Relaxed structures from a DFT study of W on Si's site at the Si core of the Frank partial of vacancy type in SiC (P63mc)

They can include metastable forms and reference structures, such as a clean host or a free molecule. Learned potentials proposed many of the starting structures, and made any amorphous part.

The defect in the dipole's cell (C360Si359W, net moment 2 μB), relaxed in r2SCAN:
720
Lattice="15.9459 -19.0004 0.0069 16.0182 19.0004 0.1043 0 0 12.3107" pbc="T T T"
C 14.193 -6.488 0.046
C 19.487 -6.547 0.075
Si 15.975 -5.901 0.059
Si 21.242 -5.865 0.076
C 16.025 -4.034 0.095
C 21.257 -3.998 0.096
C 10.709 -3.706 0.067
Si 17.795 -3.43 0.111
Si 12.549 -3.334 0.104
C 8.99 2.863 0.12
Si 21.249 3.992 0.147
C 10.691 5.604 0.117
Si 7.122 5.742 0.066
C 16.011 5.931 0.124
C 21.276 5.853 0.106
Si 12.46 6.375 0.12
Si 17.771 6.573 0.116
C 7.136 7.649 0.064
C 12.471 8.253 0.097
C 17.769 8.465 0.091
Si 10.663 8.68 0.087
Si 15.992 9.079 0.091
C 10.668 10.562 0.065
C 17.875 -1.558 0.151
C 12.693 -1.509 0.187
Si 10.981 -0.87 0.236
Si 16.133 -0.93 0.161
Si 21.361 -0.91 0.151
C 16.127 0.934 0.194
Si 14.391 1.553 0.209
Si 19.541 1.554 0.223
C 14.295 3.412 0.164
C 19.493 3.424 0.157
Si 10.735 3.745 0.155
Si 16.033 4.058 0.154
C 11.044 0.919 0.295
C 21.277 0.919 0.304
Si 9.224 1.023 0.399
Si 6.354 0.23 1.223
C 4.491 -0.359 1.344
C 25.257 0.461 1.345
C 7.997 -3.315 1.406
C 2.626 -2.902 1.443
Si 4.455 -2.306 1.416
Si 0.787 0.321 1.423
C 16.781 -16.757 1.467
C 18.62 -14.206 1.519
C 13.23 -14.041 1.499
Si 15.029 -13.496 1.511
Si 20.417 -13.533 1.547
C 15.04 -11.576 1.541
C 9.73 -11.097 1.517
Si 13.285 -10.822 1.535
C 7.941 -8.384 1.5
Si 11.506 -8.144 1.537
C 6.163 -5.672 1.475
Si 7.968 -5.221 1.461
Si 24.229 -1.103 1.539
C 30.89 -0.308 1.536
Si 27.184 0.53 1.478
C 6.349 2.282 1.479
Si 2.664 2.873 1.468
C 20.424 -11.613 1.574
Si 18.633 -11.031 1.561
C 18.726 -9.147 1.583
C 13.26 -8.928 1.553
C 23.934 -8.75 1.601
W 16.823 -8.45 1.565
Si 22.13 -8.308 1.597
C 16.846 -6.419 1.612
C 22.123 -6.439 1.611
C 11.518 -6.263 1.556
Si 18.627 -5.906 1.617
Si 13.339 -5.831 1.592
Si 23.869 -5.712 1.601
C 13.399 -3.981 1.639
C 18.66 -4.038 1.644
C 23.846 -3.891 1.598
Si 20.406 -3.392 1.643
Si 9.816 -3.01 1.61
Si 25.499 -2.976 1.592
C 29.109 -2.934 1.566
C 27.364 2.52 1.561
Si 29.185 3.023 1.574
Si 8.039 3.305 1.633
Si 23.877 3.802 1.577
C 8.031 5.215 1.618
C 23.932 5.649 1.588
Si 25.753 6.005 1.6
Si 9.78 6.095 1.647
Si 20.415 6.511 1.643
C 9.802 7.979 1.629
Si 7.988 8.371 1.606
C 15.125 8.423 1.635
C 20.417 8.393 1.621
Si 23.993 8.726 1.608
Si 13.331 8.941 1.632
Si 18.655 9.079 1.625
C 13.321 10.841 1.608
C 18.641 10.977 1.606
Si 11.513 11.298 1.602
Si 22.199 11.418 1.601
Si 16.858 11.634 1.604
C 11.497 13.213 1.589
C 16.84 13.556 1.582
Si 13.217 14.087 1.58
Si 18.637 14.174 1.575
Si 14.97 16.753 1.553
Si 15.182 -3.409 1.651
C 15.278 -1.546 1.699
C 20.497 -1.535 1.685
Si 13.551 -0.912 1.725
Si 18.734 -0.933 1.695
Si 16.96 1.565 1.733
C 11.68 3.321 1.706
C 16.897 3.441 1.697
C 22.092 3.362 1.691
Si 13.411 3.99 1.697
Si 18.642 4.058 1.692
C 13.373 5.841 1.664
C 18.641 5.934 1.658
Si 15.127 6.537 1.659
C 9.951 -1.179 1.804
C 13.569 0.929 1.758
C 18.698 0.931 1.752
Si 11.829 1.507 1.809
Si 22.167 1.516 1.882
C 8.764 -0.069 2.047
C 7.282 -0.559 2.611
Si 24.477 1.276 2.831
Si 7.179 -2.509 2.9
Si 3.565 0.303 2.916
C 14.039 -16.695 3.003
Si 15.872 -16.103 3.012
C 15.912 -14.178 3.047
Si 12.38 -13.299 3.043
Si 8.842 -7.846 3.039
C 8.83 -5.947 3.018
Si 5.311 -4.946 3.006
C 5.344 -3.003 2.966
C 1.717 -0.327 2.952
C 28.057 -0.271 3.039
C 3.586 2.234 2.999
Si 5.405 2.902 3.028
Si 17.714 -13.565 3.063
C 17.719 -11.645 3.094
C 12.382 -11.384 3.069
Si 15.932 -11.002 3.103
Si 21.275 -10.891 3.123
Si 10.635 -10.567 3.059
C 21.281 -9.001 3.141
C 10.594 -8.675 3.071
Si 14.145 -8.364 3.122
Si 19.509 -8.436 3.141
Si 24.804 -8.042 3.142
C 14.193 -6.485 3.133
C 24.803 -6.171 3.139
Si 10.659 -5.569 3.095
Si 26.523 -5.269 3.135
C 10.709 -3.706 3.145
Si 22.994 -3.316 3.137
C 26.494 -3.339 3.128
Si 28.158 -2.334 3.1
C 23.157 -1.42 3.111
Si 29.958 0.353 3.071
C 24.697 3.094 3.094
Si 26.542 3.325 3.111
C 5.387 4.862 3.082
C 26.6 5.248 3.135
Si 7.122 5.742 3.145
Si 23.074 6.332 3.139
C 7.136 7.649 3.144
C 23.076 8.206 3.145
C 10.668 10.562 3.144
C 21.302 10.849 3.143
C 15.975 10.982 3.147
Si 14.176 11.552 3.142
Si 19.537 11.588 3.141
C 14.147 13.494 3.122
C 19.527 13.508 3.118
Si 15.928 14.188 3.117
C 15.902 16.116 3.095
Si 17.726 16.749 3.083
C 15.87 -9.119 3.214
C 19.488 -6.546 3.15
Si 15.974 -5.896 3.163
Si 21.242 -5.865 3.154
C 16.024 -4.032 3.196
C 21.257 -3.998 3.174
Si 17.796 -3.429 3.191
Si 12.549 -3.334 3.183
C 17.875 -1.557 3.23
Si 16.133 -0.93 3.241
Si 21.361 -0.91 3.23
C 8.99 2.863 3.198
C 14.295 3.412 3.241
C 19.493 3.424 3.235
Si 10.735 3.745 3.233
Si 21.249 3.992 3.225
Si 16.033 4.058 3.232
C 10.69 5.603 3.195
C 16.011 5.931 3.202
C 21.276 5.853 3.184
Si 12.459 6.374 3.198
Si 17.771 6.573 3.193
C 12.471 8.253 3.175
C 17.769 8.465 3.169
Si 10.663 8.68 3.165
Si 21.32 8.959 3.155
Si 15.992 9.079 3.169
C 12.693 -1.509 3.265
Si 10.981 -0.87 3.314
C 16.127 0.934 3.272
Si 14.391 1.553 3.286
Si 19.541 1.554 3.301
C 11.044 0.919 3.373
C 21.278 0.919 3.384
Si 9.223 1.023 3.477
Si 6.354 0.23 4.301
C 4.491 -0.358 4.421
C 25.257 0.461 4.423
C 16.782 -16.757 4.545
Si 7.967 -5.222 4.539
C 7.997 -3.316 4.483
C 2.626 -2.902 4.52
Si 4.455 -2.306 4.494
Si 0.787 0.321 4.501
Si 2.664 2.873 4.546
C 18.618 -14.205 4.598
C 13.228 -14.045 4.577
Si 15.026 -13.502 4.596
Si 20.408 -13.522 4.625
C 15.03 -11.592 4.633
C 9.728 -11.097 4.594
Si 18.609 -10.997 4.639
Si 13.278 -10.826 4.617
C 13.238 -8.932 4.647
C 7.94 -8.384 4.578
Si 11.498 -8.145 4.622
C 11.515 -6.263 4.636
C 6.163 -5.672 4.553
C 29.109 -2.934 4.643
Si 24.229 -1.104 4.618
C 30.891 -0.308 4.613
Si 27.183 0.53 4.555
C 6.35 2.281 4.558
C 27.363 2.518 4.639
Si 14.971 16.753 4.631
C 20.403 -11.59 4.651
C 18.6 -9.095 4.661
C 23.936 -8.749 4.683
Si 16.826 -8.456 4.688
Si 22.133 -8.307 4.681
C 16.842 -6.565 4.686
C 22.123 -6.438 4.69
Si 18.611 -5.936 4.692
Si 13.335 -5.828 4.673
Si 23.869 -5.711 4.68
C 18.647 -4.062 4.721
C 13.396 -3.979 4.719
C 23.846 -3.891 4.677
Si 15.178 -3.403 4.736
Si 20.398 -3.403 4.72
Si 9.816 -3.01 4.688
Si 25.499 -2.976 4.671
Si 29.184 3.021 4.651
Si 8.039 3.305 4.711
Si 23.877 3.802 4.655
C 8.032 5.215 4.697
C 23.932 5.648 4.665
C 13.373 5.841 4.741
C 18.641 5.933 4.736
Si 25.753 6.004 4.678
Si 9.78 6.096 4.725
Si 15.127 6.537 4.736
Si 20.415 6.511 4.721
C 9.802 7.979 4.707
Si 7.988 8.372 4.685
C 15.125 8.423 4.712
C 20.417 8.393 4.698
Si 23.992 8.726 4.685
Si 13.331 8.941 4.709
Si 18.655 9.079 4.703
C 13.322 10.841 4.686
C 18.641 10.977 4.683
Si 11.514 11.298 4.68
Si 22.199 11.418 4.679
Si 16.858 11.634 4.681
C 11.497 13.213 4.667
C 16.84 13.556 4.66
Si 13.218 14.087 4.658
Si 18.637 14.174 4.653
C 15.276 -1.543 4.781
C 20.492 -1.542 4.762
Si 13.549 -0.91 4.804
Si 18.733 -0.933 4.773
C 13.568 0.93 4.836
C 18.698 0.931 4.831
Si 16.96 1.565 4.811
C 11.68 3.322 4.784
C 16.897 3.441 4.774
C 22.092 3.362 4.769
Si 13.411 3.99 4.775
Si 18.642 4.058 4.769
C 9.95 -1.179 4.882
Si 11.829 1.508 4.887
Si 22.167 1.516 4.961
C 8.764 -0.069 5.125
C 7.282 -0.559 5.689
Si 24.477 1.275 5.909
C 5.344 -3.003 6.044
Si 7.179 -2.509 5.977
C 1.717 -0.327 6.03
Si 3.565 0.303 5.994
C 14.039 -16.695 6.081
Si 15.873 -16.104 6.091
C 15.913 -14.181 6.125
Si 17.712 -13.56 6.139
Si 12.378 -13.301 6.121
C 12.376 -11.387 6.149
Si 10.631 -10.568 6.138
Si 8.838 -7.846 6.119
C 8.829 -5.947 6.096
Si 5.31 -4.946 6.084
C 28.057 -0.271 6.117
Si 29.958 0.353 6.149
C 3.586 2.234 6.076
Si 5.404 2.905 6.104
C 17.716 -11.639 6.17
Si 15.939 -10.975 6.167
Si 21.267 -10.886 6.2
C 15.929 -9.078 6.204
C 21.257 -8.997 6.209
C 10.586 -8.676 6.151
Si 14.17 -8.366 6.183
Si 19.477 -8.435 6.207
Si 24.805 -8.042 6.221
C 14.194 -6.487 6.207
C 19.483 -6.546 6.228
C 24.803 -6.171 6.218
Si 15.98 -5.926 6.227
Si 21.238 -5.866 6.231
Si 10.657 -5.569 6.173
Si 26.523 -5.269 6.213
C 10.707 -3.706 6.224
Si 22.992 -3.317 6.214
C 26.494 -3.339 6.206
Si 28.158 -2.334 6.177
C 23.156 -1.421 6.189
C 24.696 3.093 6.172
Si 26.541 3.324 6.188
C 5.384 4.869 6.157
C 26.598 5.246 6.212
Si 7.119 5.744 6.222
Si 23.073 6.331 6.216
C 7.13 7.652 6.22
C 23.075 8.206 6.222
C 17.769 8.465 6.246
Si 10.663 8.68 6.243
Si 21.32 8.959 6.233
Si 15.993 9.079 6.246
C 10.669 10.562 6.222
C 21.301 10.849 6.22
C 15.975 10.982 6.224
Si 14.176 11.552 6.22
Si 19.536 11.588 6.218
C 14.148 13.494 6.2
C 19.526 13.508 6.196
Si 15.928 14.188 6.195
C 15.902 16.116 6.172
Si 17.726 16.749 6.161
C 16.029 -4.055 6.263
C 21.254 -3.999 6.251
Si 17.795 -3.436 6.267
Si 12.546 -3.333 6.261
C 17.874 -1.562 6.307
C 12.691 -1.508 6.344
Si 16.134 -0.93 6.319
Si 21.359 -0.913 6.307
C 8.99 2.863 6.276
C 14.295 3.412 6.319
C 19.493 3.424 6.313
Si 10.735 3.745 6.311
Si 21.249 3.992 6.303
Si 16.033 4.058 6.309
C 10.691 5.604 6.273
C 16.011 5.932 6.279
C 21.275 5.853 6.262
Si 12.46 6.375 6.275
Si 17.771 6.573 6.271
C 12.471 8.253 6.253
Si 10.98 -0.869 6.392
C 16.128 0.934 6.351
Si 14.391 1.552 6.364
Si 19.54 1.553 6.379
C 11.043 0.919 6.451
C 21.277 0.917 6.46
Si 9.223 1.024 6.555
Si 6.354 0.23 7.378
C 4.491 -0.358 7.499
C 25.256 0.46 7.5
C 16.782 -16.759 7.623
C 6.162 -5.672 7.631
Si 7.966 -5.221 7.617
C 7.996 -3.315 7.561
C 2.626 -2.902 7.598
Si 4.455 -2.306 7.572
Si 0.788 0.32 7.578
Si 27.183 0.53 7.633
C 6.349 2.284 7.634
Si 2.664 2.874 7.623
C 18.617 -14.203 7.674
C 13.23 -14.042 7.654
Si 15.029 -13.495 7.666
Si 20.407 -13.52 7.703
C 15.037 -11.577 7.696
C 20.402 -11.59 7.729
C 9.725 -11.099 7.672
Si 18.608 -10.998 7.717
Si 13.28 -10.826 7.69
C 18.599 -9.097 7.737
C 13.255 -8.932 7.708
Si 16.828 -8.457 7.731
C 7.935 -8.384 7.655
Si 11.504 -8.146 7.693
C 11.516 -6.264 7.712
Si 13.336 -5.83 7.747
Si 25.498 -2.977 7.748
C 29.109 -2.934 7.721
Si 24.228 -1.104 7.695
C 30.891 -0.308 7.691
C 27.363 2.519 7.717
Si 29.185 3.022 7.729
Si 23.876 3.801 7.732
C 23.931 5.647 7.743
C 11.498 13.213 7.745
C 16.84 13.556 7.737
Si 13.218 14.087 7.736
Si 18.637 14.174 7.73
Si 14.971 16.753 7.708
C 23.929 -8.748 7.757
Si 22.122 -8.307 7.752
C 16.844 -6.567 7.761
C 22.12 -6.438 7.767
Si 18.611 -5.936 7.771
Si 23.868 -5.712 7.757
C 18.647 -4.063 7.799
C 13.397 -3.981 7.794
C 23.845 -3.891 7.754
Si 15.182 -3.414 7.806
Si 20.397 -3.404 7.799
Si 9.814 -3.009 7.765
C 20.492 -1.543 7.84
Si 8.039 3.306 7.788
C 22.092 3.36 7.846
Si 18.642 4.058 7.847
C 8.03 5.217 7.774
C 13.373 5.841 7.819
C 18.641 5.934 7.814
Si 25.751 6.003 7.755
Si 9.779 6.096 7.803
Si 15.127 6.537 7.814
Si 20.415 6.511 7.799
C 9.8 7.98 7.784
Si 7.985 8.373 7.761
C 15.125 8.423 7.79
C 20.417 8.393 7.776
Si 23.99 8.726 7.763
Si 13.332 8.941 7.787
Si 18.655 9.079 7.78
C 13.323 10.841 7.763
C 18.641 10.977 7.761
Si 11.515 11.298 7.757
Si 22.197 11.418 7.757
Si 16.858 11.634 7.759
C 15.278 -1.55 7.854
Si 13.55 -0.913 7.88
Si 18.733 -0.936 7.85
C 13.57 0.928 7.913
C 18.698 0.929 7.908
Si 16.961 1.566 7.888
C 11.681 3.321 7.861
C 16.897 3.442 7.852
Si 13.412 3.99 7.853
C 9.949 -1.178 7.96
Si 11.829 1.507 7.964
Si 22.167 1.515 8.038
C 8.764 -0.068 8.202
C 7.281 -0.559 8.766
Si 24.476 1.275 8.986
C 5.344 -3.003 9.122
Si 7.178 -2.509 9.055
C 1.717 -0.327 9.108
Si 3.565 0.303 9.071
C 14.039 -16.696 9.158
Si 15.873 -16.105 9.166
C 15.913 -14.182 9.198
Si 17.712 -13.56 9.216
Si 12.378 -13.301 9.197
C 17.715 -11.639 9.248
C 12.376 -11.388 9.221
Si 15.938 -10.976 9.236
Si 10.631 -10.568 9.213
C 15.928 -9.079 9.242
C 10.585 -8.676 9.221
Si 14.169 -8.367 9.25
Si 8.838 -7.846 9.193
C 8.829 -5.947 9.173
Si 10.657 -5.569 9.249
Si 5.31 -4.946 9.162
C 28.057 -0.272 9.194
Si 29.958 0.353 9.227
C 3.586 2.235 9.153
Si 5.404 2.905 9.181
C 24.696 3.093 9.25
C 5.384 4.869 9.234
Si 17.726 16.749 9.239
Si 21.267 -10.887 9.277
C 21.256 -8.998 9.284
Si 19.477 -8.435 9.28
Si 24.805 -8.042 9.295
C 14.194 -6.488 9.282
C 19.482 -6.547 9.306
C 24.803 -6.17 9.294
Si 15.98 -5.927 9.301
Si 21.238 -5.866 9.309
Si 26.523 -5.269 9.29
C 16.03 -4.056 9.338
C 21.254 -4 9.329
C 10.707 -3.706 9.3
Si 17.795 -3.436 9.345
Si 12.546 -3.334 9.336
Si 22.992 -3.317 9.292
C 26.494 -3.339 9.283
Si 28.158 -2.334 9.255
C 23.155 -1.421 9.266
Si 26.541 3.323 9.266
C 26.598 5.246 9.29
C 10.691 5.604 9.349
Si 7.119 5.745 9.299
C 21.275 5.853 9.339
Si 23.073 6.332 9.294
Si 17.771 6.573 9.349
C 7.129 7.652 9.298
C 23.075 8.206 9.301
C 12.471 8.253 9.33
C 17.769 8.465 9.324
Si 10.663 8.681 9.32
Si 21.32 8.959 9.311
Si 15.993 9.079 9.324
C 10.669 10.562 9.297
C 21.301 10.849 9.299
C 15.975 10.982 9.302
Si 14.176 11.552 9.298
Si 19.536 11.588 9.296
C 14.148 13.494 9.278
C 19.526 13.508 9.274
Si 15.928 14.188 9.273
C 15.902 16.116 9.25
C 17.874 -1.563 9.385
C 12.691 -1.509 9.42
Si 16.134 -0.93 9.394
Si 21.359 -0.913 9.385
C 16.128 0.934 9.427
Si 14.391 1.552 9.442
C 8.99 2.863 9.352
C 14.295 3.412 9.397
C 19.493 3.424 9.39
Si 10.735 3.745 9.388
Si 21.249 3.992 9.38
Si 16.033 4.059 9.387
C 16.011 5.932 9.357
Si 12.46 6.375 9.353
Si 10.98 -0.869 9.469
C 11.044 0.919 9.528
C 21.277 0.917 9.538
Si 19.54 1.553 9.456
Si 9.223 1.024 9.632
Si 6.354 0.23 10.455
C 7.997 -3.315 10.639
Si 4.455 -2.306 10.649
C 4.491 -0.358 10.576
C 25.256 0.46 10.578
C 16.781 -16.757 10.7
C 13.227 -14.046 10.731
Si 15.025 -13.504 10.736
C 7.94 -8.384 10.733
C 6.162 -5.672 10.708
Si 7.967 -5.222 10.694
C 2.626 -2.902 10.676
Si 0.787 0.321 10.656
Si 27.183 0.529 10.71
C 6.35 2.281 10.711
Si 2.664 2.873 10.7
C 18.618 -14.205 10.75
Si 20.407 -13.522 10.78
C 15.029 -11.596 10.756
C 20.403 -11.591 10.807
C 9.728 -11.097 10.75
Si 18.608 -10.998 10.794
Si 13.278 -10.827 10.762
C 18.599 -9.096 10.813
C 13.235 -8.933 10.769
C 23.936 -8.749 10.83
Si 16.822 -8.46 10.774
Si 22.133 -8.307 10.823
Si 11.497 -8.145 10.763
C 16.842 -6.568 10.837
C 22.122 -6.438 10.843
C 11.515 -6.263 10.787
Si 18.611 -5.938 10.849
Si 13.335 -5.829 10.822
Si 23.869 -5.712 10.834
C 23.846 -3.891 10.831
Si 9.816 -3.01 10.843
Si 25.498 -2.977 10.825
C 29.109 -2.934 10.799
Si 24.229 -1.104 10.772
C 30.891 -0.308 10.768
C 27.362 2.518 10.794
Si 29.183 3.021 10.806
Si 23.877 3.802 10.81
C 23.932 5.648 10.821
Si 25.753 6.004 10.833
Si 7.988 8.372 10.838
Si 23.992 8.726 10.841
C 13.322 10.841 10.841
C 18.641 10.977 10.839
Si 11.514 11.298 10.835
Si 22.199 11.418 10.835
Si 16.858 11.634 10.837
C 11.497 13.213 10.822
C 16.84 13.556 10.815
Si 13.218 14.087 10.813
Si 18.637 14.174 10.808
Si 14.971 16.753 10.786
C 18.647 -4.064 10.878
C 13.396 -3.98 10.87
Si 15.178 -3.404 10.877
Si 20.398 -3.404 10.877
C 15.276 -1.543 10.928
C 20.492 -1.543 10.918
Si 18.733 -0.934 10.928
Si 8.039 3.305 10.865
C 11.68 3.322 10.939
C 16.897 3.441 10.93
C 22.092 3.362 10.923
Si 13.411 3.99 10.93
Si 18.642 4.058 10.925
C 8.032 5.216 10.85
C 13.373 5.841 10.897
C 18.641 5.934 10.891
Si 9.78 6.096 10.88
Si 15.127 6.537 10.892
Si 20.415 6.511 10.876
C 9.802 7.979 10.861
C 15.125 8.423 10.868
C 20.417 8.393 10.854
Si 13.331 8.941 10.864
Si 18.655 9.079 10.858
C 9.95 -1.179 11.037
Si 13.549 -0.911 10.957
C 13.569 0.93 10.99
C 18.698 0.931 10.985
Si 11.829 1.508 11.042
Si 16.96 1.565 10.966
Si 22.167 1.517 11.115
C 8.764 -0.069 11.28
C 7.281 -0.559 11.844
Si 7.179 -2.509 12.133
Si 3.565 0.303 12.149
Si 24.477 1.276 12.064
C 14.038 -16.695 12.236
Si 15.872 -16.103 12.245
C 15.861 -9.128 12.224
Si 5.311 -4.946 12.239
C 5.344 -3.003 12.199
C 1.716 -0.327 12.185
C 3.586 2.234 12.231
C 15.911 -14.178 12.277
Si 17.714 -13.565 12.292
Si 12.381 -13.3 12.275
C 17.718 -11.645 12.324
C 12.383 -11.384 12.302
Si 15.929 -11.006 12.296
Si 10.635 -10.567 12.292
C 10.594 -8.675 12.302
Si 14.143 -8.367 12.308
Si 19.509 -8.437 12.347
Si 8.842 -7.846 12.272
C 8.83 -5.947 12.251
Si 10.659 -5.569 12.327
Si 28.157 -2.334 12.333
C 23.157 -1.42 12.344
C 28.057 -0.271 12.272
Si 29.958 0.353 12.304
Si 5.406 2.902 12.258
C 24.697 3.094 12.327
Si 26.542 3.324 12.344
C 5.387 4.862 12.309
C 15.902 16.116 12.328
Si 17.726 16.749 12.316
Si 21.274 -10.892 12.353
C 21.281 -9.001 12.352
Si 24.804 -8.042 12.373
C 24.803 -6.171 12.372
Si 26.523 -5.269 12.368
Si 22.994 -3.316 12.369
C 26.494 -3.339 12.361
C 26.6 5.248 12.368
Si 23.074 6.332 12.372
C 23.076 8.206 12.378
Si 21.32 8.959 12.389
C 21.302 10.849 12.376
C 15.975 10.982 12.38
Si 14.176 11.552 12.375
Si 19.537 11.588 12.374
C 14.147 13.494 12.355
C 19.527 13.508 12.352
Si 15.928 14.188 12.35
